With r2SCAN+rVV10, we obtain for Sr2Ca2Bi2Se [I4/mmm] an average electron effective mass of 0.10 m₀.

With r2SCAN+SOC, we obtain for TiRhP [Pnma] a density of states within about 0.4 eV of the Fermi energy of 0.347 states/eV per atom.

Calculations on LaNa3S3 [R-3] with PET-OMAD-S (machine-learned potential) yield a lowest Γ-point phonon frequency excluding acoustic modes (imaginary reported as negative) of 67.54 1/cm.

With r²SCAN, we obtain for SrPdAl [P-62m] a heat of formation of -0.59 eV/atom.